S3Cl2 (P21/c) by PBE+D3(BJ) (remark: doubtful) -> reciprocal of the direction-averaged inverse hole effective mass 1.462 mₑ
lutetium titanium oxide (Lu<sub>4</sub>Ti<sub>3</sub>O<sub>12</sub>) (R-3), at p = 8 GPa by DFT (PBEsol) -> reciprocal of the direction-averaged inverse hole effective mass 0.890 mₑ
magnesium titanium trioxide (C2/m) by DFT-LDA -> reciprocal of the direction-averaged inverse hole effective mass 2.439 mₑ
cesium magnesium bromide (Cs<sub>3</sub>MgBr<sub>5</sub>) (I4/mcm) by PBEsol+U (remark: doubtful) -> reciprocal of the direction-averaged inverse hole effective mass 2.252 mₑ
Mg2Hg3Te5 (Imm2) by DFT-LDA -> reciprocal of the direction-averaged inverse hole effective mass 0.085 mₑ
zinc tin lead chloride (ZnSnPbCl<sub>6</sub>) (P312) by r2SCAN meta-GGA (remark: doubtful) -> reciprocal of the direction-averaged inverse hole effective mass 0.692 mₑ
Hf3 S4 Se4 Zr1 (P3m1), (0001) plane strained biaxially by +0.8% by DFT (PBE) -> reciprocal of the direction-averaged inverse hole effective mass 0.342 mₑ
strontium aluminum titanium oxide (SrAl<sub>2</sub>TiO<sub>6</sub>) (P4/mmm), constrained to the SrAl<sub>2</sub>HfO<sub>6</sub> lattice by DFT-LDA -> reciprocal of the direction-averaged inverse hole effective mass 0.619 mₑ
sodium mercury antimonide (Na<sub>4</sub>HgSb<sub>2</sub>) (R-3m) by r2SCAN meta-GGA -> reciprocal of the direction-averaged inverse hole effective mass 0.570 mₑ
NaLiNb2O6 (R3), +2% biaxial strain in the (0001) plane, other dimensions held by DFT (PBE) (remark: doubtful) -> reciprocal of the direction-averaged inverse hole effective mass 3.050 mₑ
strontium scandium tantalum oxide (Sr<sub>2</sub>ScTaO<sub>6</sub>) (Pmm2) by WC -> reciprocal of the direction-averaged inverse hole effective mass 1.465 mₑ
bismuth sulphide, sheet by r2SCAN meta-GGA (remark: doubtful: two programs disagree under PBEsol) -> reciprocal of the direction-averaged inverse hole effective mass 1.344 mₑ
copper tantalum sulfide (CuTaS<sub>3</sub>) (Pnma), (001) plane strained biaxially by +2.4% by PW91 -> reciprocal of the direction-averaged inverse hole effective mass 1.109 mₑ
brookite (titanium(IV) oxide), +1.5% [010] uniaxial strain by DFT (PBE) -> reciprocal of the direction-averaged inverse hole effective mass 1.482 mₑ, strain energy E<sub>s</sub> 1.306 meV atom⁻¹, uniaxial stress σ (positive in tension) 2.701 GPa [expt.: unstrained TiO2 (anatase, I41/amd): hole mass 0.8 m_e (298 K)]
scandium aluminum nitride (ScAlN<sub>2</sub>) (Cm), under biaxial strain of -1.5% in the (010) plane, other dimensions fixed by SCAN -> reciprocal of the direction-averaged inverse hole effective mass 2.675 mₑ
TaMo2ReS8 (Pmm2, No. 25), (010)-plane biaxial strain: +2% by PBE+D3(BJ) -> reciprocal of the direction-averaged inverse hole effective mass 0.654 mₑ, strain energy E<sub>s</sub> 11.30 meV atom⁻¹, mean in-plane normal stress in the tension-positive convention 5.196 GPa
indium(II) sulfide, sheet, uniaxially strained in-plane by -0.8%, normal to a shortest lattice vector by PBE+D2 (remark: doubtful) -> reciprocal of the direction-averaged inverse hole effective mass 3.911 mₑ
niobium oxide tribromide (C2/m), constrained to the PaOBr<sub>3</sub> lattice by rVV10 (remark: doubtful) -> reciprocal of the direction-averaged inverse hole effective mass 3.610 mₑ
Al2GaInN4 (P3m1, No. 156), (11-20)-plane biaxial strain: +2%, cell clamped out of plane by DFT (PBE) -> reciprocal of the direction-averaged inverse hole effective mass 0.688 mₑ
magnesium monoxide, at p = 3 GPa by r2SCAN meta-GGA -> reciprocal of the direction-averaged inverse hole effective mass 0.897 mₑ, melting point 3561 K [expt.: MgO (Fm-3m) at ambient pressure: melting point 2800 °C (approximate)]
tetragonal lead(II) titanate (P4mm), -0.8% [110] uniaxial strain by optB88-vdW -> reciprocal of the direction-averaged inverse hole effective mass 0.476 mₑ
B2 Ba2 Hg1 O6 (R-3m) by DFT (PBE) -> reciprocal of the direction-averaged inverse hole effective mass 1.440 mₑ
HgZn3S4 (P3m1), +2.25% shear strain between [1-100] and [11-20] by WC -> reciprocal of the direction-averaged inverse hole effective mass 0.505 mₑ
sodium lanthanum tin oxide (NaLaSn<sub>2</sub>O<sub>6</sub>) (P4/mmm) by PBE+D3 (remark: doubtful) -> reciprocal of the direction-averaged inverse hole effective mass 2.323 mₑ